Calculated properties

At the r²SCAN+rVV10 level, Gd,Si-codoped polar orthorhombic (Pca2_1) ZrO2 with Gd on 12.5% and Si on 6.25% of the cation sites and compensating vacancies on 3.12% of the O sites (unstressed, one Zr26Gd4Si2O62 SQS, uniform polarization inversion, SA-type oxygen displacement across the cation planes, Pbcm structure on the path) (remark: the polar phase is strongly distorted; 4f levels left out) shows an average volume per cation in the transition-state structure of 34.03 Å3 and a computed band gap Eg (at the transition state) of 3.85 eV.

According to r²SCAN+rVV10, wurtzite AlN with 33.3% In on the cation sublattice ((0001) film, 0% biaxial strain, one Al32In16N48 SQS, lowest-barrier unconstrained switching path found, 48 f.u.) has an average volume per cation in the transition-state structure of 24.35 Å3, an axial ratio c/a at the transition state of 1.651 and a computed band gap Eg (at the transition state) of 2.02 eV.

According to r²SCAN+rVV10, wurtzite ZnO with 33.3% Ca on the cation sublattice (zero stress, one Zn32Ca16O48 special quasirandom structure (SQS)) has a cell volume per cation of 26.37 Å3, a lattice constant ratio (c/a) of 1.514 and an internal parameter u averaged over the cell of 0.4010.

According to r²SCAN+rVV10, wurtzite Al0.75Sc0.25N co-doped with Mg (8.33% of cation sites) and Zr (8.33% of cation sites) (zero stress, one Al28Sc12Zr4Mg4N48 special quasirandom structure (SQS)) has a cell volume per cation of 23.57 Å3, a lattice constant ratio (c/a) of 1.513 and an internal parameter u averaged over the cell of 0.3985.

At the r²SCAN+rVV10 level, Li+In co-substituted rocksalt ZnO (cation-site fractions: 4.17% Li, 4.17% In) (zero stress, one Zn44Li2In2O48 special quasirandom structure (SQS)) shows a cell volume per cation of 19.42 Å3.

According to r²SCAN+rVV10, wurtzite ZnO with 50% Cd on the cation sublattice (zero stress, one Zn24Cd24O48 special quasirandom structure (SQS)) has a cell volume per cation of 27.35 Å3, a lattice constant ratio (c/a) of 1.581 and an internal parameter u averaged over the cell of 0.3860.

According to r²SCAN+rVV10, O-deficient orthorhombic Pca2_1 HfO2 with uncompensated vacancies on 3.12% of the O sites ((111) film at -2% biaxial strain, Hf32O62 cell, uniform polarization reversal with oxygen crossing the cation planes, through Pbcm) has an average volume per cation in the transition-state structure of 31.49 Å3 and a computed band gap Eg (at the transition state) of 2.14 eV.

At the r²SCAN+rVV10 level, antipolar orthorhombic Pbca ZrO2 (lattice-matched to the polar phase's (111) plane under -1% biaxial strain, in its own preferred orientation by energy) shows a cell volume per cation of 33.35 Å3 and a half the trace of the in-plane stress tensor (tensile positive) of -3.2 GPa.

At the r²SCAN+rVV10 level, P42/nmc tetragonal HfO2, Ba on 3.12% of cation sites, compensating O vacancies on 1.56% of O sites (coherent with the (111) plane of the polar phase at -1% biaxial strain, in its own most stable orientation, one SQS supercell (Hf31BaO63)) (remark: the tetragonal cell is distorted, and is tetragonal only on average) shows a cell volume per cation of 32.92 Å3 and a half the trace of the in-plane stress tensor (tensile positive) of -3.8 GPa.

According to r²SCAN+rVV10, layered hexagonal (held flat) Ga0.75Sc0.25N with B on 16.7% of the cation sites (stress-free, one quasi-random Ga28Sc12B8N48 cell) has a cell volume per cation of 22.50 Å3 and a lattice constant ratio (c/a) of 1.492.

At the r²SCAN+rVV10 level, antipolar orthorhombic (Pbca) ZrO2 with Co on 6.25% of the cation sites and compensating vacancies on 3.12% of the O sites (stress-free, one quasi-random Zr30Co2O62 cell) shows a cell volume per cation of 33.60 Å3 and a total magnetization of the cell, spin only, initialized ferromagnetically of 6 μB.

According to r²SCAN+rVV10, wurtzite Ga0.75Sc0.25N with 12.5% Gd on the cation sublattice (zero external stress, single Ga30Sc12Gd6N48 SQS cell, concerted ferroelectric switching via layered hexagonal geometry) (remark: 4f levels left out) has an average volume per cation in the transition-state structure of 24.78 Å3, an axial ratio c/a at the transition state of 1.331 and a computed band gap Eg (at the transition state) of 1.73 eV.